DFT results

BAsO3 (P21/c) / r2SCAN+rVV10 / calculated smallest direct band-gap energy E_g,dir: 4.66 eV
Cu2ZnGeTe2S2 (C2) / r²SCAN / calculated smallest direct band-gap energy E_g,dir: 0.38 eV / calculated fundamental gap including spin–orbit effects: 0.32 eV
Cu2CdSiSeS3 (Cm) / r²SCAN / calculated smallest direct band-gap energy E_g,dir: 1.24 eV
Ba3NbO6 (P1) / r²SCAN / calculated smallest direct band-gap energy E_g,dir: 1.19 eV
β-Li3PO4 / r²SCAN / calculated smallest direct band-gap energy E_g,dir: 6.94 eV [measured: Li3PO4 (γ, Pnma): band gap 8.0 eV (single crystal)]
Ca3Mo2Si3O12 (Ia-3d) / r2SCAN+U / calculated smallest direct band-gap energy E_g,dir: 3.57 eV
Rb2PtTe2 (Immm) / r2SCAN+rVV10 / calculated smallest direct band-gap energy E_g,dir: 1.65 eV / calculated fundamental gap including spin–orbit effects: 1.12 eV
YBi(AsO4)2 (I-4m2) / r²SCAN / calculated smallest direct band-gap energy E_g,dir: 3.90 eV / calculated fundamental gap including spin–orbit effects: 3.33 eV
K2NaAlP2 (Ibam) / r2SCAN+rVV10 / calculated smallest direct band-gap energy E_g,dir: 2.43 eV
Ba2P7Br (P21/m) / r2SCAN+rVV10 / calculated smallest direct band-gap energy E_g,dir: 2.05 eV
RbAsO2 (Pbcm) / r²SCAN / calculated smallest direct band-gap energy E_g,dir: 4.31 eV
RbFeSe2 (C2/c) / r2SCAN+rVV10 / calculated smallest direct band-gap energy E_g,dir: 1.28 eV
GeNb2O6 (C2/c) / r²SCAN / calculated smallest direct band-gap energy E_g,dir: 2.17 eV
spinel Y2CdS4 / r2SCAN+rVV10 / calculated smallest direct band-gap energy E_g,dir: 1.54 eV
Zn2SnSiN4 (Pmn21) / r²SCAN / calculated smallest direct band-gap energy E_g,dir: 1.60 eV / calculated fundamental gap including spin–orbit effects: 1.60 eV
MnTeO3 (Pnma) / r2SCAN+U / calculated smallest direct band-gap energy E_g,dir: 3.29 eV / calculated fundamental gap including spin–orbit effects: 3.10 eV